Computed values

With DFT-r2SCAN, we obtain for hexagonal CsAu5 (P6/mmm) a theoretical density of 13.31 g/cm3, an energy relative to competing phases of 9 meV/atom, a cohesive energy of 3.14 eV per atom and a D(E_F) of 0.23 per eV per atom.

With r2SCAN+rVV10, we obtain for KNa2Ba4AgTe4F4 (P-42m) a magnetization M of 0.00 μ_B/atom.

Calculations on Pt3CuAg5 (Imm2) with r2SCAN+rVV10 yield an average volume per atom of 15.7 Å³ per atom.

Calculations on trigonal Ga2ZrSe4 (P3m1) with DFT-HSE06 yield a calculated electronic band gap of 1.16 eV.